Computed values

With r2SCAN+rVV10, we obtain for CsAuSe2S (space group C2/c) a volume of 30.1 Å³/atom.